Computed values

With ωB97M-V/C-PCM//B3LYP-D4, we obtain for the aqueous oxidation of the Ge-Ge bond of GeH(GeH3)(SiH3)-GeH3 (a cluster model of SiGe) by HO2⁻ (3 further explicit waters, etchant at 1 mol/L, one-step oxidation) (remark: this method missed its lab check; the change with temperature is unreliable; probably too high, as this functional overestimates saddles with a long O-O bond; ωB97M-V's barriers for Ge and SiGe are far above those from measured etch rates) a log10 k (Eyring, per bond, k in s⁻¹, 80 °C, 1 M etchant) of -5.9. Calculations on the aqueous Ga(OH)2(H2O)-PH2 + OH⁻ reaction (Ga–P cleavage, GaP cluster model) (extra explicit H2O: 6, etchant: 1 mol/L, reaction type: hydrolysis) with LC-ωPBE-D3(BJ)/SMD//B3LYP-D4 (remark: this method missed its lab check; the change with temperature is unreliable; the metal has fewer neighbors than in many solids, so may react far more easily than its film; the metal may hold too few waters; ωB97M-V's barriers on metals are below measured ones) yield a log10 k (Eyring, per bond, k in s⁻¹, 80 °C, 1 M etchant) of 0.5. With r²SCAN-D4/SMD//B3LYP-D4, we obtain for the aqueous cleavage of the Si-N bond of Si(NH2)3-NH2 (a cluster model of silicon nitride) by H2O2 (keeping its O-O bond) (plus 3 explicit H2O, etchant conc. 1 M, proceeding associatively) (remark: this method missed its lab check; the change with temperature is unreliable; ωB97M-V's Si-N barriers are far below those from measured etch rates) a log10 k (Eyring, per bond, k in s⁻¹, 80 °C, 1 M etchant) of 5.4. Calculations on Si–N bond cleavage by HF together with H3O⁺ in the silicon nitride cluster model Si(NHSiH3)2(NH2)-NHSiH3 in aqueous solution (reactants plus 3 explicit H2O, preformed etchant complex conc. 1 M, associative mechanism) with PBE0-D3(BJ)/SMD//B3LYP-D4 (remark: this method missed its lab check; the change with temperature is unreliable; probably overstates the barrier, as another protonated group would leave first; ωB97M-V's Si-N barriers are far below those from measured etch rates) yield a base-10 logarithm of the per-bond Eyring rate in s⁻¹ at 80 °C and a pre-associated etchant concentration of 1 mol L⁻¹ of 8.1. Calculations on the aqueous cleavage of the Ti-N bond of Ti(OH)3-NHTi(OH)3 (a cluster model of the oxidised surface of a nitride of Ti) by two HF (reactants plus 3 explicit H2O, preformed etchant complex conc. 1 M, incoming group attaches to the metal first) with PBE0-D3(BJ)/SMD//B3LYP-D4 (remark: this method missed its lab check; the change with temperature is unreliable; rough, as its top isn't a saddle; the metal has fewer neighbors than in many solids, so may react far more easily than its film; the metal may hold too few waters; ωB97M-V's barriers on metals are below measured ones; forms with a further bridge, which can be much lower, were left out) yield a base-10 logarithm of the per-bond Eyring rate in s⁻¹ at 80 °C and a pre-associated etchant concentration of 1 mol L⁻¹ of 7.1. With LC-ωPBE-D3(BJ)/SMD//B3LYP-D4, we obtain for Ge–Ge bond scission in the Ge model cluster GeHF2–GeH3 by F⁻(aq) (plus 3 explicit H2O, etchant conc. 1 M, proceeding associatively) (remark: this method missed its lab check; the change with temperature is unreliable; B3LYP-D4 and ωB97M-V disagree, so the saddle may be misplaced; ωB97M-V's barriers for Ge and SiGe are far above those from measured etch rates) a log10 k (Eyring, per bond, k in s⁻¹, 80 °C, 1 M etchant) of -10.6. With PBE0-D3(BJ)/SMD//B3LYP-D4, we obtain for the aqueous cleavage of the Si-O bond of SiH(OH)2-OSiH3 (a cluster model of hydrogen silsesquioxane) by HF with H3O⁺ (3 further explicit waters, etchant at 1 mol/L, its parts already together, associative path) (remark: this method missed its lab check; the change with temperature is unreliable) a base-10 logarithm of the per-bond Eyring rate in s⁻¹ at 80 °C and a pre-associated etchant concentration of 1 mol L⁻¹ of 2.1. Calculations on the aqueous oxidation of the Si-Si bond of SiH3-SiH3 (a cluster model of silicon) by H2O2 with HF (3 additional explicit water molecules, 1 M preassociated etchant, single-step oxidation) with r²SCAN-D4/SMD//B3LYP-D4 (remark: this method missed its lab check; the change with temperature is unreliable) yield a base-10 logarithm of the per-bond Eyring rate in s⁻¹ at 80 °C and a pre-associated etchant concentration of 1 mol L⁻¹ of -1.2. Calculations on the aqueous cleavage of the Si-Br bond of Si(SiH3)3-Br (a cluster model of silicon after a halogen's etch) by HF (2 further explicit waters, etchant at 1 mol/L, associative path) with LC-ωPBE-D3(BJ)/SMD//B3LYP-D4 (remark: this method missed its lab check; the change with temperature is unreliable) yield a log10 k (Eyring, per bond, k in s⁻¹, 80 °C, 1 M etchant) of 3.3. Calculations on HF2⁻-mediated Si–N bond breaking in the Si(NH2)(OH)2-NH2 cluster model of silicon nitride in water (plus 3 explicit H2O, etchant conc. 1 M, proceeding associatively) with ωB97M-V/C-PCM//B3LYP-D4 (remark: this method missed its lab check; the change with temperature is unreliable; ωB97M-V's Si-N barriers are far below those from measured etch rates) yield a log10 k (Eyring, per bond, k in s⁻¹, 80 °C, 1 M etchant) of 3.5. With ωB97M-V/C-PCM//B3LYP-D4, we obtain for water-induced Ge–Si bond scission in aqueous Ge(SiH3)2(OH)-SiH3 (a molecular model of SiGe) (pure water, 3 explicit water molecules added, direct reaction, no adduct formed) (remark: this method missed its lab check; the change with temperature is unreliable; ωB97M-V's barriers for Ge and SiGe are far above those from measured etch rates) a log10 of the reaction rate per bond in 1/s from the Eyring equation for pure water at 80 °C of -13.7 and a log10 of the reaction rate per bond in 1/s from the Eyring equation for pure water at 160 °C of -10.3. Calculations on Si–Si bond hydrolysis by liquid water at the (100)-like SiHF-Si edge site of the H-terminated Si10 cage cluster (associative route in pure H₂O, 3 explicit waters in addition to the reactants) with ωB97M-V/C-PCM//B3LYP-D4 (remark: this method missed its lab check; the change with temperature is unreliable) yield a log10 of the reaction rate per bond in 1/s from the Eyring equation for pure water at 80 °C of -1.4 and a log10 of the reaction rate per bond in 1/s from the Eyring equation for pure water at 160 °C of -0.3.